Computed values

Within r2SCAN+rVV10, the reaction O-H* + SiMe2(C2H4CF3)(NMe2) → O-SiMe2(C2H4CF3)* + HNMe2 (SiMe2(C2H4CF3)(NMe2) = (dimethylamino)dimethyl(3,3,3-trifluoropropyl)silane) on methylated a-SiO2 (SiOCH model) with 2.8 Si-CH3 and 1.4 OH per nm² (1.45 nm² cell) (remark: this method missed its lab check on barriers; one patch of a glass that a learned potential made; the slab may have a lower form) is found to have an activation barrier from the adsorbed state of 0.51 eV and an ETS − E(separated reactants) of -0.42 eV.

Within HSE06-D3(BJ)//r2SCAN+rVV10 with a CCSD(T) cluster correction, the reaction BH3(g) → BH2* + H* (dissociative adsorption) at two bonded surface atoms (bare Si and bare Si) on otherwise H-passivated Si(110) surface (1.25 nm² cell) (remark: r2SCAN+rVV10 missed its lab check on barriers; a higher saddle may lie on the way; the saddle covers only a later part of the step) is found to have a reaction barrier referenced to the starting point of the path of -0.01 eV, a saddle-point energy relative to the separated reactants of -1.71 eV and a reverse barrier of 0.40 eV.

Within r2SCAN+rVV10, the reaction Sb (second layer) + Si (top layer) → Sb (top layer) + Si (second layer) (direct exchange between the top two layers; the two bonded atoms swap places directly, with no adatom or vacancy to help) on clean Si(001)-2×1, strained by +3.0% in its plane (2.51 nm² cell) (remark: not checked against measurements; a bare dimer is flat rather than buckled in some state; its electronic state is in doubt; on this stretched face a flat dimer may be lower) is found to have a forward reaction barrier, Ea,fwd of 0.77 eV and a reverse barrier of 1.81 eV.

The reaction Ru(chd)(CO)3 → Ru(chd)(CO)2* + CO (Ru(chd)(CO)3 = tricarbonyl(1,3-cyclohexadiene)ruthenium) on TiN(111), with a full layer of O in the places of the next N, and H on one O in three (0.93 nm² cell) was studied in rev-vdW-DF2//r2SCAN+rVV10 (remark: r2SCAN+rVV10 missed its lab check on barriers), where its activation barrier from the adsorbed state equals 1.66 eV and its ETS − E(separated reactants) equals 0.92 eV.

Within RPBE//r2SCAN+rVV10, the reaction SiH2Cl* → SiH2* + Cl* (decomposition of an adsorbed fragment; the group's Cl moves to a surface Si atom that is three or more bonds from its site, and its Si atom bonds to a surface Ge atom that is two bonds from its site) at the two atoms of one dimer (Si-SiH2Cl and Si-Cl) on otherwise clean Si0.5Ge0.5(001)-2×1, strained to the lattice of Si (−2.0%) (2.36 nm² cell) (remark: r2SCAN+rVV10 missed its lab check on barriers; a state with two lone dangling bonds may have a lower, spin-polarized form; one random arrangement of the alloy; the reference surface relaxed to a lower form) is found to have a forward reaction barrier, Ea,fwd of 1.05 eV and a reverse barrier of 0.82 eV.

Within optB88-vdW//r2SCAN+rVV10, the reaction N-H* + Hf(NO3)4 → N-Hf(NO3)3* + HNO3 on a-Si3N4 with an areal density of 4.3 per nm² for NH2 and 4.3 per nm² for NH (1.16 nm² cell) (remark: r2SCAN+rVV10 missed its lab check on barriers; crowded by its periodic images; its edge-sharing tetrahedra may be unusually reactive; one patch of a glass that a learned potential made; the slab has a lower form) is found to have an activation barrier from the adsorbed state of 1.08 eV and an ETS − E(separated reactants) of -0.82 eV.

The reaction O-Hf(C5H5)(NMe2)2* + H2O → O-Hf(C5H5)(NMe2)(OH)* + HNMe2 (co-reactant's ligand exchange; following O-H* + HfCp(NMe2)3 → O-Hf(C5H5)(NMe2)2* + HNMe2; the grafted Hf is bonded to two O and one OH of the surface) on monoclinic HfO2(001) ALD starting surface with 7.6 bridging hydroxyls (OH) per nm² (1.06 nm² cell) was studied in ωB97M-V//r2SCAN+rVV10 (remark: r2SCAN+rVV10 missed its lab check on barriers; a higher saddle may lie on the way; the barrier may be largely the molecule's release from another site), where its activation energy from the adsorbed state equals 0.87 eV, its saddle-point energy relative to the separated reactants equals -0.08 eV, its reverse barrier from the adsorbed products equals 1.21 eV and its effective energy barrier including the desorption step (largest climb from any state to any later state) equals 0.91 eV.